Relaxed structures from a DFT study of Co on Si's site at the 90° Shockley partial in Si (Fd-3m)

They can include metastable forms and reference structures, such as a clean host or a free molecule. Learned potentials proposed many of the starting structures, and made any amorphous part.

The defect in the dipole's cell (CoSi575, charge -1, net moment 2 μB), relaxed in r2SCAN:
576
Lattice="18.8602 -18.9094 0.0129 21.0645 18.9094 -0.0214 0 0 15.3992" pbc="T T T"
Si 19.64 -16.151 0.023
Si 21.828 -15.35 0.022
Si 15.068 -13.006 0.016
Si 21.738 -12.993 0.014
Si 17.289 -12.207 0.018
Si 23.923 -12.162 0.011
Si 10.55 -9.876 0.018
Si 17.261 -9.841 0.013
Si 23.899 -9.821 0.006
Si 19.486 -9.053 0.011
Si 19.52 -6.692 0.01
Si 8.258 -5.888 0.012
Si 15.069 -5.897 0.005
Si 21.748 -5.902 0.005
Si 28.336 -5.928 0.012
Si 28.4 -3.587 0.009
Si 34.766 -3.588 0.015
Si 8.184 -3.514 0.001
Si 15.169 -3.53 0.003
Si 21.858 -3.542 0.005
Si 3.676 -2.76 0.024
Si 17.443 -2.755 0.003
Si 17.744 -0.405 0.011
Si 36.666 -0.408 -0.006
Si 1.081 0.395 0.037
Si 20.265 2.748 0.004
Si 34.005 2.694 0.019
Si 7.342 2.791 0.002
Si 13.746 2.897 0.015
Si 29.36 3.389 0.037
Si 22.518 3.539 0.004
Si 36.215 3.537 0.004
Si 15.955 3.611 0.005
Si 29.373 5.796 0.023
Si 16.014 5.947 0.008
Si 22.621 5.899 0.003
Si 31.613 6.63 0.003
Si 18.226 6.716 0.002
Si 24.868 6.669 0.006
Si 24.894 9.038 0.004
Si 11.642 9.07 -0.012
Si 18.243 9.063 0.006
Si 13.842 9.847 0.023
Si 27.13 9.819 0.015
Si 20.453 9.852 0
Si 20.415 12.208 0.001
Si 27.102 12.197 0.003
Si 15.998 12.979 0.004
Si 22.627 12.994 -0.002
Si 22.531 15.353 -0.001
Si 18.08 16.142 0.002
Si 30.531 -2.646 0.088
Si 3.347 -0.4 0.085
Si 7.631 0.427 0.073
Si 13.809 12.184 0.055
Si 13.351 0.615 0.262
Co 31.223 -0.502 0.646
Si 11.137 0.617 1.255
Si 11.719 -3.427 1.806
Si 33.234 -0.499 1.829
Si 10.58 2.869 1.759
Si 16.32 -16.146 1.945
Si 18.521 -15.347 1.948
Si 18.423 -12.99 1.94
Si 25.026 -12.957 1.922
Si 13.901 -12.258 1.941
Si 20.63 -12.199 1.937
Si 13.895 -9.866 1.931
Si 20.598 -9.842 1.932
Si 27.189 -9.812 1.903
Si 16.133 -9.063 1.94
Si 29.406 -9.08 1.922
Si 9.432 -9.05 1.943
Si 22.806 -9.043 1.932
Si 29.402 -6.757 1.924
Si 16.168 -6.686 1.941
Si 22.836 -6.693 1.929
Si 9.434 -6.643 1.931
Si 18.414 -5.906 1.936
Si 25.051 -5.912 1.92
Si 11.686 -5.827 1.87
Si 25.147 -3.562 1.921
Si 18.521 -3.542 1.938
Si 20.773 -2.751 1.926
Si 27.366 -2.806 1.942
Si 14.057 -2.701 1.907
Si 27.742 -0.471 1.875
Si 21.059 -0.4 1.909
Si 23.336 0.383 1.856
Si 37.702 0.402 1.922
Si 23.632 2.733 1.915
Si 4.077 2.76 1.936
Si 16.969 2.759 1.934
Si 32.75 3.381 1.936
Si 19.196 3.548 1.93
Si 25.929 3.474 1.909
Si 6.228 3.609 1.906
Si 12.713 3.734 1.919
Si 32.728 5.793 1.926
Si 19.297 5.904 1.927
Si 25.996 5.853 1.918
Si 12.735 6.041 1.928
Si 14.948 6.75 1.932
Si 21.523 6.696 1.926
Si 8.344 6.773 1.86
Si 28.27 9.013 1.937
Si 14.947 9.079 1.941
Si 21.554 9.057 1.926
Si 23.781 9.842 1.926
Si 17.147 9.86 1.928
Si 17.105 12.205 1.928
Si 23.753 12.208 1.926
Si 19.301 12.995 1.926
Si 25.977 13.004 1.928
Si 19.199 15.345 1.92
Si 21.388 16.144 1.92
Si 21.075 18.503 1.931
Si 31.571 -5.923 1.991
Si 31.509 -3.569 2.017
Si 4.831 -3.538 1.952
Si 33.698 -2.805 1.954
Si 7.055 -2.709 1.958
Si 14.532 -0.372 2.007
Si 4.479 0.413 2.005
Si 16.75 0.404 1.958
Si 30.448 2.546 1.99
Si 28.26 6.609 1.954
Si 6.792 -0.341 2.109
Si 30.005 0.179 2.378
Si 11.235 -0.342 3.463
Si 26.571 0.343 3.741
Si 34.315 0.364 3.743
Si 9.47 3.686 3.694
Si 26.09 -9.068 3.837
Si 12.776 -9.036 3.848
Si 26.094 -6.741 3.847
Si 12.792 -6.636 3.825
Si 21.854 -3.548 3.847
Si 24.082 -2.761 3.84
Si 10.658 -2.65 3.754
Si 24.334 -0.41 3.806
Si 36.599 -0.406 3.819
Si 34.003 2.719 3.848
Si 13.687 2.785 3.825
Si 22.53 3.536 3.838
Si 36.221 3.541 3.845
Si 22.631 5.9 3.844
Si 9.452 6.012 3.762
Si 18.207 6.694 3.85
Si 24.881 6.674 3.838
Si 11.644 6.78 3.849
Si 18.233 9.046 3.848
Si 24.911 9.052 3.844
Si 20.407 12.197 3.849
Si 27.146 12.245 3.847
Si 22.616 12.984 3.848
Si 22.514 15.342 3.844
Si 18.094 16.15 3.845
Si 19.646 -16.147 3.873
Si 21.832 -15.344 3.872
Si 15.072 -13.006 3.862
Si 21.735 -12.993 3.863
Si 17.293 -12.21 3.864
Si 23.927 -12.194 3.857
Si 10.547 -9.88 3.864
Si 23.891 -9.851 3.854
Si 17.266 -9.846 3.86
Si 19.49 -9.058 3.858
Si 19.523 -6.698 3.855
Si 28.309 -6.037 3.851
Si 15.053 -5.871 3.863
Si 21.748 -5.903 3.852
Si 8.321 -5.809 3.864
Si 28.327 -3.731 3.863
Si 34.792 -3.591 3.871
Si 15.128 -3.493 3.868
Si 8.309 -3.392 3.855
Si 3.651 -2.768 3.867
Si 17.422 -2.742 3.863
Si 3.333 -0.407 3.874
Si 17.727 -0.391 3.917
Si 1.099 0.402 3.853
Si 13.432 0.427 3.899
Si 20 0.396 3.865
Si 20.276 2.749 3.851
Si 27.008 2.674 3.864
Si 7.297 2.893 3.857
Si 29.354 3.357 3.938
Si 15.903 3.559 3.854
Si 29.37 5.777 3.896
Si 15.992 5.912 3.854
Si 31.611 6.624 3.855
Si 11.637 9.101 3.853
Si 20.443 9.84 3.851
Si 13.846 9.85 3.863
Si 27.152 9.85 3.852
Si 13.821 12.182 3.878
Si 16.009 12.976 3.861
Si 30.457 -2.859 4.021
Si 7.705 0.602 4.124
Si 29.899 -0.626 4.615
Si 9.909 0.608 5.125
Si 27.68 -0.618 5.546
Si 10.448 2.853 5.627
Si 11.709 -3.436 5.739
Si 33.437 -0.423 5.747
Si 37.718 0.399 5.734
Si 8.358 6.75 5.713
Si 16.306 -16.153 5.797
Si 18.512 -15.356 5.799
Si 18.416 -12.997 5.793
Si 25.024 -12.945 5.795
Si 13.942 -12.208 5.787
Si 20.624 -12.208 5.79
Si 20.588 -9.852 5.786
Si 13.915 -9.832 5.773
Si 27.195 -9.827 5.757
Si 9.429 -9.054 5.789
Si 22.795 -9.06 5.778
Si 29.4 -9.062 5.791
Si 16.151 -9.048 5.782
Si 9.432 -6.652 5.787
Si 16.181 -6.681 5.778
Si 22.816 -6.715 5.779
Si 29.399 -6.74 5.798
Si 31.603 -5.994 5.836
Si 18.425 -5.904 5.779
Si 25.025 -5.945 5.772
Si 11.679 -5.835 5.764
Si 4.816 -3.555 5.782
Si 25.085 -3.611 5.775
Si 18.533 -3.545 5.776
Si 27.292 -2.901 5.768
Si 33.706 -2.788 5.793
Si 7.025 -2.712 5.772
Si 14.017 -2.695 5.817
Si 20.784 -2.75 5.773
Si 21.075 -0.401 5.779
Si 4.319 0.405 5.825
Si 16.592 0.41 5.841
Si 23.319 0.398 5.751
Si 23.609 2.748 5.772
Si 4.08 2.771 5.785
Si 16.956 2.754 5.781
Si 19.192 3.541 5.772
Si 25.887 3.512 5.765
Si 32.863 3.509 5.797
Si 6.237 3.629 5.801
Si 12.661 3.588 5.752
Si 12.704 5.934 5.758
Si 19.295 5.901 5.773
Si 25.978 5.88 5.771
Si 32.785 5.88 5.781
Si 28.239 6.639 5.792
Si 14.913 6.71 5.776
Si 21.525 6.687 5.769
Si 21.553 9.048 5.772
Si 28.261 9.031 5.779
Si 14.929 9.053 5.785
Si 17.14 9.826 5.774
Si 23.781 9.83 5.77
Si 17.112 12.168 5.77
Si 23.748 12.196 5.769
Si 19.3 12.99 5.773
Si 25.97 12.989 5.77
Si 19.207 15.346 5.769
Si 21.398 16.145 5.772
Si 21.115 18.511 5.761
Si 31.579 -3.673 5.886
Si 6.528 -0.376 5.884
Si 14.268 -0.333 5.944
Si 30.643 2.667 5.883
Si 31.255 0.369 6.209
Si 9.814 -0.374 7.311
Si 26.751 0.33 7.539
Si 10.407 -2.683 7.597
Si 24.439 -0.41 7.636
Si 34.519 0.366 7.644
Si 9.466 3.675 7.587
Si 9.443 5.998 7.639
Si 19.645 -16.151 7.725
Si 21.832 -15.349 7.722
Si 15.072 -12.998 7.719
Si 21.74 -12.991 7.715
Si 17.293 -12.203 7.719
Si 23.924 -12.161 7.712
Si 10.548 -9.869 7.719
Si 17.262 -9.838 7.714
Si 23.9 -9.82 7.707
Si 12.784 -9.055 7.699
Si 19.487 -9.052 7.711
Si 26.107 -9.037 7.683
Si 12.813 -6.669 7.676
Si 19.518 -6.691 7.71
Si 26.128 -6.698 7.696
Si 8.257 -5.888 7.71
Si 15.069 -5.896 7.705
Si 21.745 -5.902 7.705
Si 28.341 -5.931 7.718
Si 28.386 -3.586 7.726
Si 34.805 -3.63 7.693
Si 8.183 -3.513 7.7
Si 15.168 -3.529 7.702
Si 21.849 -3.542 7.705
Si 3.677 -2.762 7.723
Si 17.442 -2.754 7.701
Si 24.083 -2.754 7.696
Si 17.744 -0.404 7.707
Si 36.73 -0.409 7.684
Si 1.094 0.396 7.744
Si 19.985 0.399 7.686
Si 20.263 2.75 7.701
Si 27.024 2.689 7.662
Si 34.018 2.703 7.726
Si 7.341 2.789 7.702
Si 13.747 2.897 7.714
Si 29.335 3.426 7.735
Si 22.515 3.54 7.697
Si 36.227 3.546 7.713
Si 15.955 3.613 7.702
Si 29.362 5.822 7.715
Si 22.62 5.899 7.699
Si 16.013 5.951 7.703
Si 31.609 6.64 7.703
Si 11.647 6.742 7.68
Si 18.226 6.715 7.7
Si 24.866 6.67 7.699
Si 24.893 9.038 7.7
Si 11.644 9.064 7.687
Si 18.244 9.062 7.702
Si 13.849 9.829 7.72
Si 20.454 9.849 7.698
Si 27.13 9.818 7.707
Si 13.825 12.16 7.75
Si 20.417 12.205 7.698
Si 27.102 12.196 7.699
Si 16.019 12.945 7.692
Si 22.628 12.991 7.697
Si 22.532 15.35 7.698
Si 18.103 16.134 7.697
Si 30.601 -2.851 7.846
Si 3.355 -0.4 7.788
Si 7.629 0.426 7.774
Si 13.352 0.614 7.961
Si 31.151 -0.613 8.377
Si 11.138 0.616 8.954
Si 33.342 -0.607 9.405
Si 11.72 -3.425 9.506
Si 10.581 2.868 9.459
Si 18.525 -15.348 9.649
Si 18.424 -12.991 9.642
Si 25.025 -12.961 9.622
Si 13.896 -12.259 9.642
Si 20.63 -12.199 9.638
Si 13.892 -9.866 9.632
Si 20.597 -9.843 9.633
Si 27.187 -9.82 9.604
Si 16.131 -9.064 9.64
Si 29.404 -9.095 9.622
Si 9.43 -9.045 9.644
Si 22.805 -9.043 9.632
Si 29.399 -6.777 9.628
Si 16.165 -6.687 9.641
Si 22.833 -6.692 9.629
Si 9.434 -6.64 9.631
Si 18.412 -5.907 9.636
Si 25.048 -5.91 9.621
Si 11.686 -5.825 9.57
Si 25.138 -3.558 9.621
Si 18.516 -3.543 9.638
Si 33.747 -2.9 9.639
Si 20.766 -2.751 9.626
Si 27.354 -2.788 9.65
Si 14.058 -2.7 9.607
Si 21.043 -0.399 9.61
Si 27.6 -0.431 9.57
Si 23.311 0.39 9.561
Si 37.714 0.4 9.634
Si 23.621 2.739 9.614
Si 4.078 2.758 9.637
Si 16.97 2.762 9.633
Si 32.732 3.378 9.64
Si 19.198 3.549 9.631
Si 25.915 3.487 9.611
Si 6.228 3.606 9.606
Si 12.715 3.732 9.619
Si 32.72 5.794 9.625
Si 19.297 5.906 9.628
Si 25.989 5.864 9.618
Si 12.736 6.039 9.628
Si 14.95 6.745 9.632
Si 21.524 6.695 9.626
Si 8.343 6.767 9.56
Si 28.266 9.025 9.634
Si 14.951 9.073 9.644
Si 21.553 9.056 9.627
Si 23.781 9.84 9.626
Si 17.152 9.852 9.63
Si 17.113 12.194 9.632
Si 23.752 12.206 9.627
Si 19.306 12.989 9.626
Si 25.978 13.001 9.627
Si 19.205 15.339 9.625
Si 21.393 16.141 9.622
Si 21.085 18.501 9.636
Si 16.325 -16.149 9.65
Si 31.592 -6.012 9.712
Si 4.83 -3.541 9.652
Si 7.055 -2.71 9.659
Si 14.535 -0.371 9.707
Si 4.48 0.411 9.71
Si 16.754 0.405 9.658
Si 30.379 2.643 9.721
Si 28.25 6.627 9.653
Si 31.571 -3.691 9.776
Si 6.793 -0.342 9.811
Si 29.792 0.338 9.995
Si 11.237 -0.342 11.162
Si 34.253 0.326 11.424
Si 9.47 3.683 11.394
Si 26.088 -9.07 11.535
Si 12.775 -9.036 11.548
Si 26.091 -6.743 11.544
Si 12.791 -6.635 11.525
Si 28.304 -6.04 11.547
Si 21.847 -3.549 11.546
Si 24.072 -2.759 11.54
Si 10.659 -2.649 11.454
Si 24.296 -0.404 11.518
Si 36.564 -0.417 11.5
Si 26.514 0.365 11.47
Si 33.983 2.691 11.54
Si 13.688 2.785 11.526
Si 22.53 3.537 11.545
Si 36.205 3.525 11.542
Si 22.631 5.901 11.547
Si 9.452 6.008 11.462
Si 24.88 6.675 11.545
Si 11.644 6.775 11.549
Si 24.91 9.053 11.547
Si 27.145 12.245 11.549
Si 22.512 15.34 11.549
Si 18.098 16.145 11.548
Si 19.647 -16.15 11.575
Si 21.832 -15.346 11.573
Si 15.063 -13.018 11.562
Si 21.734 -12.995 11.563
Si 17.286 -12.217 11.564
Si 23.925 -12.196 11.557
Si 10.547 -9.878 11.564
Si 17.261 -9.852 11.56
Si 23.889 -9.853 11.553
Si 19.486 -9.062 11.557
Si 19.52 -6.701 11.554
Si 15.053 -5.871 11.564
Si 21.743 -5.905 11.552
Si 8.321 -5.808 11.566
Si 28.329 -3.733 11.554
Si 34.804 -3.608 11.597
Si 15.128 -3.493 11.569
Si 8.309 -3.392 11.556
Si 3.65 -2.771 11.569
Si 17.421 -2.741 11.565
Si 3.33 -0.409 11.579
Si 17.728 -0.39 11.621
Si 1.094 0.399 11.563
Si 13.434 0.427 11.599
Si 20.002 0.397 11.574
Si 20.276 2.749 11.553
Si 26.989 2.694 11.567
Si 7.297 2.891 11.557
Si 15.904 3.559 11.555
Si 29.353 5.816 11.606
Si 15.993 5.912 11.558
Si 31.606 6.626 11.558
Si 18.208 6.695 11.553
Si 18.232 9.047 11.555
Si 11.638 9.095 11.555
Si 13.853 9.827 11.576
Si 20.443 9.84 11.553
Si 27.152 9.851 11.556
Si 13.832 12.151 11.611
Si 20.406 12.196 11.554
Si 16.013 12.961 11.566
Si 22.616 12.983 11.55
Si 30.463 -2.872 11.701
Si 29.323 3.423 11.668
Si 7.706 0.601 11.826
Si 29.911 -0.614 12.177
Si 9.91 0.608 12.825
Si 27.708 -0.623 13.202
Si 10.448 2.853 13.328
Si 11.709 -3.436 13.439
Si 33.368 -0.436 13.446
Si 37.668 0.388 13.436
Si 8.357 6.749 13.412
Si 16.297 -16.16 13.492
Si 18.505 -15.362 13.495
Si 18.411 -13.002 13.492
Si 25.024 -12.946 13.495
Si 13.933 -12.218 13.485
Si 20.62 -12.211 13.489
Si 20.586 -9.855 13.485
Si 13.912 -9.84 13.471
Si 27.194 -9.828 13.456
Si 9.43 -9.055 13.491
Si 16.147 -9.052 13.482
Si 22.793 -9.062 13.477
Si 29.399 -9.062 13.488
Si 9.433 -6.652 13.487
Si 16.18 -6.684 13.477
Si 22.815 -6.715 13.477
Si 29.394 -6.741 13.494
Si 31.589 -5.974 13.539
Si 18.424 -5.906 13.479
Si 25.024 -5.944 13.469
Si 11.68 -5.835 13.464
Si 4.816 -3.556 13.484
Si 25.086 -3.609 13.467
Si 18.534 -3.546 13.477
Si 27.293 -2.902 13.458
Si 20.785 -2.751 13.476
Si 33.673 -2.79 13.49
Si 7.025 -2.712 13.473
Si 14.018 -2.695 13.517
Si 21.079 -0.402 13.491
Si 4.319 0.405 13.526
Si 16.592 0.41 13.544
Si 23.324 0.396 13.478
Si 23.611 2.747 13.479
Si 4.08 2.77 13.485
Si 16.957 2.753 13.483
Si 19.193 3.541 13.475
Si 25.889 3.512 13.483
Si 32.839 3.481 13.491
Si 6.237 3.628 13.501
Si 12.661 3.588 13.453
Si 12.704 5.934 13.46
Si 19.296 5.901 13.476
Si 25.979 5.88 13.48
Si 32.778 5.858 13.477
Si 28.237 6.647 13.512
Si 14.915 6.706 13.483
Si 21.525 6.687 13.473
Si 14.931 9.047 13.5
Si 21.554 9.048 13.475
Si 28.26 9.036 13.489
Si 17.137 9.832 13.482
Si 23.781 9.83 13.473
Si 17.105 12.178 13.488
Si 23.748 12.196 13.471
Si 19.296 12.993 13.478
Si 25.97 12.988 13.472
Si 19.2 15.35 13.48
Si 21.392 16.146 13.476
Si 21.083 18.508 13.461
Si 31.534 -3.649 13.611
Si 6.528 -0.376 13.585
Si 14.268 -0.333 13.646
Si 30.62 2.631 13.559
Si 31.171 0.307 13.877
Si 9.815 -0.374 15.01
Si 26.836 0.304 15.248
Si 10.407 -2.683 15.297
Si 24.492 -0.417 15.343
Si 9.466 3.678 15.287
Si 9.443 6.001 15.339
Si 12.784 -9.058 15.398
Si 26.104 -9.037 15.381
Si 12.814 -6.671 15.375
Si 26.127 -6.698 15.392
Si 24.095 -2.755 15.394
Si 34.421 0.346 15.382
Si 19.985 0.398 15.392
Si 27.047 2.669 15.367
Si 11.646 6.747 15.38
